First-principles data

bare Mo(110) vs. a-HfO2 (6.7 OH/nm²), initial uptake of MoO2Cl2 after the inhibitor (dimethylamino)trimethylsilane (100 Pa; a full layer wherever it stays), 10 Pa precursor partial pressure by transition-state theory on r²SCAN+rVV10 (no better than guessing on published processes) (remark: this method missed its lab check on sticking probabilities; first steps on ideal surfaces, not a film's selectivity; one patch of a glass that a learned potential made; this approach missed its lab check on selectivity; uptake on Mo(110) may be too high) → log10 of the Mo(110)/HfO2 uptake rate ratio at 250 °C 2.0